GGA-PBE gives wurtzite AlP (uniaxial [1$\bar{1}$00] strain of +3%) a mean atomic volume of 21.2 Å3/atom.